Simulation summary

* scheelite-type YVO4 (I41/a): AM05 calculated maximum bandgap in the neighbourhood of the Fermi energy 2.831 eV, calculated ε(lowest unoccupied) − ε(highest occupied) 2.831 eV [experimental value: YVO4 (I41/amd): band gap = 3.8 eV]
* HgGeF<sub>6</sub> (R-3, No. 148), Zn substituting for Hg (Zn<sub>Hg</sub>), on 1 of 4 sublattice sites: vdW-DF3-opt1 ΔE<sub>sub</sub> -2.46 eV
* Zr<sub>4</sub>C<sub>2</sub>NO (R-3m, No. 166), neutral missing O atom (v<sub>O</sub>), 32 atoms/cell: r2SCAN density of states N(E) averaged over approximately E<sub>F</sub> ± 0.4 eV 0.294 states/eV per atom
* ordered InP<sub>0.5</sub>As<sub>0.5</sub> (P3m1, No. 156), neutral missing As atom (v<sub>As</sub>) (site 3 of 4), supercell size: 48 atoms, reference: pure elements: HSE06 (remark: doubtful: it includes the strain energy of another functional's geometry) energy of formation 3.00 eV
* francium thallium fluoride FrTl<sub>2</sub>F<sub>7</sub> (Cmmm, No. 65), neutral missing F atom (v<sub>F</sub>) (5-fold site), supercell size: 30 atoms, reference: pure elements: HSE06 (remark: doubtful: it includes the strain energy of another functional's geometry) energy of formation 2.91 eV
* titanium sesquisulfide (P-31c, No. 163), neutral missing Ti atom (v<sub>Ti</sub>) (site 2 of 3), 40 atoms/cell: r2SCAN density of states N(E) averaged over approximately E<sub>F</sub> ± 0.4 eV 0.536 states/eV per atom
* ordered NbW<sub>0.5</sub>Mo<sub>0.5</sub> (Fm-3m, No. 225), (110) facet, film thickness 9.0 Å: PBEsol density of states N(E) averaged over approximately E<sub>F</sub> ± 0.2 eV 0.900 states/eV per atom
* Y2PtAs2, (11-20) film, about 8 Å thick (on the ordered crystal's own axes), with Ni for the outermost Pt: HISS calculated min. direct gap 0.486 eV